B3LYP-D4/C-PCM with no outer waters run on aqueous [Zr(C2F3O2)(OH)3(H2O)2], distorted octahedral, singlet, ligand bound by 1 carboxyl O; ligand, in any protonation state: trifluoroacetate finished: highest harmonic wavenumber = 3838 cm-1
B3LYP-D4/C-PCM with no outer waters run on aqueous [MoO2(C2H3O2)(OH)(H2O)2], distorted octahedral, singlet, ligand bound by 1 carboxyl O; ligand, in any protonation state: acetate finished: highest harmonic wavenumber = 3823 cm-1